ωB97M-V/SMD//B3LYP-D4 with no outer waters gives the aqueous conversion of [Ce(C2H4NO2)(OH)(H2O)5]⁺ (distorted dodecahedral, doublet, ligand bound by 1 amine N and 1 carboxyl O) to [Ce(C2H4NO2)(OH)(H2O)4]⁺ (pentagonal bipyramidal, doublet, ligand bound by 1 amine N and 1 carboxyl O) (balanced by liquid water; ligand, in any protonation state: glycinate) (remark: not checked against measurements) a standard Gibbs energy change at 25 °C of 1.5 kJ/mol.
optB88-vdW//rev-vdW-DF2 gives the reaction Rh(Cp)* + H* → Rh* + CpH* on Rh(211) (remark: the same calculation in rev-vdW-DF2 missed its lab check; only an estimate, as no saddle converged) an activation barrier from the separately adsorbed reactants of 0.88 eV.
LAK + defect scattering theory gives the point defect O_i in HfSi2 (Cmcm) (remark: not checked against measurements) a residual resistivity in the dilute limit (averaged over directions) of 34.2 μΩ cm per at.%.
r2SCAN+rVV10 gives a surface Si atom (bonded to 4 O, and to O of the adsorbate; 1.4 Å below the adsorbate-free surface's top heavy atom) beside intact adsorbed Ti(OMe)4 on a-SiO2 functionalized with OH at 4.1 groups/nm² (coverage 0.69 per nm²) (remark: one small patch, and a learned potential made the glass; the surface is metastable, as it has a lower form) a shortest bond length Si-O of 1.65 Å, a longest bond length Si-O of 1.93 Å and a bond length Si-O (to the adsorbate) of 1.71 Å.
ωB97M-V//ωB97X-D3(BJ) predicts that the gas-phase dissociative electron attachment e⁻ + In(dmp) → In⁻ + dmp (dmp: 3-dimethylaminopropyl) (remark: not checked against measurements; an atom's spin-orbit lowering may be too small) has a thermochemical threshold energy at 0 K of 2.23 eV.
DFT-PBEsol gives the asymmetric 48.9° grain boundary (1 -4 0)/(-10 -2 7) (Σ51) in bcc Mo (remark: not checked against measurements) a grain boundary energy of 2.18 J/m².
DFT-r2SCAN gives amorphous Ga-Zn oxide (Ga:Zn = 1:1) (remark: a learned potential made the glass; sensitive to soft modes) an ionic part of the static dielectric constant of 7.5.
B3LYP-D4/C-PCM with no outer waters predicts that the [Ru(SO4)(OH)(H2O)4] species in an aqueous medium (octahedral, doublet, ligand bound by 1 sulfuryl O; ligand, in any protonation state: sulfate) has a O-H bond length of the most positive H of 0.973 Å, a zero-point energy of 351.5 kJ/mol and a coordination number of Ru of 6.
HSE06 on r2SCAN geometries predicts that an O atom (bonded to 2 Ga and 1 Zn; 3.16 Å from the defect) at an O vacancy (charge +2; the missing O was bonded to 2 Ga and 1 Zn; nearest metals Ga at 2.3 Å, Zn at 2.7 Å, Ga at 3.2 Å, Ga at 3.4 Å and Zn at 3.5 Å) in amorphous 1:3:2 indium-gallium-zinc oxide (remark: such values missed their lab check; a learned potential made the glass) has a quadrupole coupling C_Q of ¹⁷O of 5.51 MHz.
one-shot HSE06 on r2SCAN+rVV10 orbitals and geometries predicts that a polar o-phase (Pca21) ZrO2 (011) film with 6 layers of metal ions and vacuum on both sides (polar axis c, 1×2 cell, with 1 × (O²⁻ added on the positive face and O²⁻ taken off on the negative face) per 76 Å² cell) (remark: this method missed its lab check; the k-mesh can miss a band edge) has an ionisation energy (from the bulk band edge, polarization's positive face) of 7.13 eV and an ionisation energy (from the bulk band edge, polarization's negative face) of 6.83 eV.
RPBE + defect scattering theory gives LaSi2 (I4_1/amd) (remark: not checked against measurements) a residual resistivity per at.% of excess La (dilute limit, with Si vacancy as the compensating defect) of 63.9 μΩ cm and a residual resistivity per at.% of excess Si (dilute limit, with La vacancy as the compensating defect) of 17.8 μΩ cm.
DFT-HSE06 predicts that Ni2ScAl (Fm-3m) (remark: not checked against measurements; this method has a lower state, which isn't used) has a ballistic conductance per area (across the (001) plane) of 0.732 ×10¹⁵ S/m², a ballistic conductance per area (across the (110) plane) of 0.859 ×10¹⁵ S/m², a ballistic conductance per area (across the (111) plane) of 0.942 ×10¹⁵ S/m² and a ballistic conductance per area (mean over all planes) of 0.854 ×10¹⁵ S/m².
DFT-r2SCAN gives the Cu/TiN/Cu trilayer of fcc Cu(111) and Ti-terminated rock-salt TiN(111), 7 atomic planes thick (listed from the bottom up, matched at 13:9:13 surface cells, strained by up to 1%, each crystal's close-packed rows turned from the last one's by 14° then 14°, the two leads aligned) (remark: an idealized interface) a net Bader charge per area of the lower Cu of -6.2 e/nm², a net Bader charge per area of the TiN of 12.3 e/nm² and a net Bader charge per area of the upper Cu of -6.2 e/nm².
RPA@PBEsol//r2SCAN+rVV10 predicts that the reaction HCl(g) → HCl(surface, split or whole) on HCl-covered hydroxylated α-Al2O3(0001) (bridging OH 15.3 nm⁻², HCl 2.9 nm⁻²) (1.37 nm² cell) (remark: not checked against measurements) has a mean reaction energy (from zero up to this coverage) of -0.50 eV.
r2SCAN with HSE06 band edges predicts that the point defect As_i in normal spinel MgAl2O4 (remark: a lower state may be missing; an unsure finite-size correction) has a zero phonon line (electron capture at charge +3) of 3.61 eV, a relaxation energy (electron capture at charge +3) of 2.50 eV, a mean phonon energy (electron capture at charge +3) of 54 meV, a classical barrier to nonradiative capture (electron capture at charge +3) of 0.12 eV and an emission width at 300 K (electron capture at charge +3) of 0.98 eV.
ωB97M-V/SMD//B3LYP-D4 with no outer waters predicts that [Pb(NH3)2(OH)(H2O)]⁺ dissolved in water (distorted seesaw, singlet) has a lowest Wiberg bond order from Pb to ammonia of 0.34, a highest Wiberg bond order from Pb to ammonia of 0.37, a Wiberg bond order from Pb to hydroxide of 0.57 and a Wiberg bond order from Pb to water of 0.14.
LAK on r2SCAN geometries gives an In atom (bonded to 5 O; 3.26 Å from the defect) at interstitial H (charge -1; as a hydroxyl; nearest metals Zn at 2.4 Å, Zn at 2.5 Å, Zn at 2.6 Å, In at 3.3 Å and Ga at 3.4 Å) in a-InGaZnO4 (low density, 5.53 g/cc) (remark: such values missed their lab check, which had only other elements; a learned potential made the glass; it may ionize in a larger cell; metals trap two of the electrons, and in HSE06 such forms are almost never as stable as charge +1; includes a lasting rearrangement of the glass) a quadrupole coupling C_Q of ¹¹⁵In of -262 MHz.
r2SCAN-D4/SMD//B3LYP-D4 predicts that the aqueous cleavage of the In-O bond of [In(OH)3-OSi(OH)3]⁻ (a cluster model of a silicate of In) by H3PO4 (3 further explicit waters, etchant at 1 mol/L, a path on which the metal first binds the new group) (remark: this method missed its lab check; the metal has fewer neighbors than in many solids, so may react far more easily than its film; the metal may hold too few waters; ωB97M-V's barriers on metals are below measured ones; forms with a further bridge, which can be much lower, were left out) has a Gibbs energy barrier at 25 °C (largest rise from the reactants or any minimum reached first, even off the path) of 37.4 kJ/mol and a log10 of the Eyring rate per bond in s⁻¹ (25 °C, 1 mol/L of etchant) of 6.2.
DFT-r2SCAN predicts that the CTB on (111) in ZnS (F-43m) (a rotation twin, under 3% tensile strain along the plane's normal, counting the work against that constant stress, repeated every 36 Å) (remark: not checked against measurements; a shift away from the gap comes only from the repetition) has a computed band gap narrowing of -0.004 eV, a valence band edge relative to the perfect crystal's of 0.002 eV and a conduction band edge relative to the perfect crystal's of 0.006 eV.
harmonic transition-state theory on r2SCAN+rVV10//rev-vdW-DF2 gives the surface reaction Si3H8* + Cl* → SiH3SiH2SiH2* + HCl* on the Si-terminated Mo5Si3(110) surface (remark: the same calculation in rev-vdW-DF2 missed its lab check on barriers; a bond is so stretched that an adsorbate may be little more than its pieces; only an estimate, as no saddle converged; a reactant or product has no intact minimum) a log10 of the backward rate constant in s⁻¹ (300 °C, per site at unit coverages) of 11.0.
transition-state theory on r2SCAN-D4//PBE0-D3(BJ) predicts that the gas-phase reaction MoCp2H2 + H2 → MoCpH3 + CpH (remark: not checked against measurements; the saddle lies below the separated products; a ground state's spin is unsure; the products need a change of spin; oxidative addition wasn't searched) has a log10 of the rate per molecule in s⁻¹ under 100 Pa of the co-reactant (200 °C) of -22.5, a log10 of the rate per molecule in s⁻¹ under 100 Pa of the co-reactant (300 °C) of -16.5 and a log10 of the rate per molecule in s⁻¹ under 100 Pa of the co-reactant (400 °C) of -12.2.
DD-PBE0 on HSE06 geometries gives the point defect N_i in beta-Si3N4 (P6_3/m) (charge -2, spin 1/2, about C1 symmetry, nucleus: N with 3 Si at 1.69 to 1.74 Å, 4.23 Å from the atom with the most spin) (remark: this charge is never the stable one) an isotropic ¹⁴N hyperfine coupling a of 2.90 MHz, an axial ¹⁴N hyperfine coupling b (A∥ = a + 2b) of 1.04 MHz, a quadrupole coupling eQVzz/h of ¹⁴N of -2.30 MHz and a net spin on the atom (in its Voronoi cell) of 0.018 electrons.
DLPNO-CCSD(T)/CBS//B3LYP-D4 plus ωB97M-V/SMD solvation predicts that aqueous Si-N acid hydrolysis of Si(OH)3-NH2 (SiN cluster model) with H3O⁺ (3 further explicit waters, etchant at 1 mol/L, associative path) (remark: this method missed its lab check; the change with temperature is unreliable; ωB97M-V's Si-N barriers are far below those from measured etch rates) has a log10 of the Eyring rate per bond in s⁻¹ (80 °C, 1 mol/L of etchant) of 7.9 and a log10 of the Eyring rate per bond in s⁻¹ (160 °C, 1 mol/L of etchant) of 7.2.
B2GP-PLYP-D3(BJ)//ωB97X-D3(BJ) predicts that the gas-phase dissociative ionization e⁻ + InMe2(dmae) → InMe(dmae) + CH3⁺ + 2 e⁻ (dmae: 2-dimethylaminoethoxo) (remark: not checked against measurements) has a thermochemical threshold energy at 0 K of 12.49 eV.
r2SCAN-D4/SMD//B3LYP-D4 gives the aqueous oxidation of the Ge-Si bond of GeH(OH)2-SiH3 (a cluster model of SiGe) by H2O2 (3 further explicit waters, etchant at 1 mol/L, multistep oxidation) (remark: this method missed its lab check; ωB97M-V's barriers for Ge and SiGe are far above those from measured etch rates) a Gibbs energy barrier at 25 °C (largest rise from the reactants or any minimum reached first) of 71.3 kJ/mol and a log10 of the Eyring rate per bond in s⁻¹ (25 °C, 1 mol/L of etchant) of 0.3.
DFT-PBEsol predicts that wurtzite ZnO alloyed with Ca at 8.33% of the cation sites ((0001) film at -2% biaxial strain, one quasi-random Zn44Ca4O48 cell) (remark: the same calculation in r2SCAN+rVV10 missed its lab check) has an optical permittivity perpendicular to c of 4.84 and an optical permittivity along c of 5.00.
DFT-r2SCAN gives Ni-site Cl in the Σ5 (310)/[001] symmetric tilt GB of NiAl with the CsCl structure (1.29 solute atoms per nm²) (remark: not checked against measurements) a segregation energy from the same sort of site in bulk NiAl (negative if bound) (most stable site) of -2.00 eV.
DD-PBE0 on r2SCAN+rVV10 geometries gives a (110)-oriented SrTiO3/CaTiO3 perovskite superlattice (1 and 1 cation planes in turn, stress-free, space group P42mc) (remark: not checked against measurements) a computed band gap of 3.8 eV.
ωB97X-D3(BJ) gives gaseous In(OMe)2 (name: dimethoxoindium) a In-O distance (center to ligand) of 2.001 Å and a O-In-O angle of 112 degrees.
rev-vdW-DF2 predicts that NH3 on an otherwise clean Al(111) surface (coverage 0.91 per nm², intact) has a shortest bond from adsorbate N to surface Al of 2.11 Å.
PBEsol + dilute-defect thermodynamics predicts that Ni on Si's site in NiSi2 (Fm-3m) (remark: not checked against measurements; the real crystal may never be dilute in its defects) has an effective formation energy at low temperature (stoichiometric crystal) of 0.97 eV.
DFT-PBEsol predicts that polar o-ZrO2 with 6.25% of the cations replaced by Co and 3.12% of the O sites left vacant as compensation (stress-free, one quasi-random Zr30Co2O62 cell, uniform polarization reversal with oxygen crossing the cation planes, through Pbcm) (remark: the same calculation in r2SCAN+rVV10 missed its lab check; real films switch at far lower fields) has an intrinsic coercive field from the path's steepest slope (forward) of 13.3 MV/cm and an intrinsic coercive field from the path's steepest slope (backward) of 13.3 MV/cm.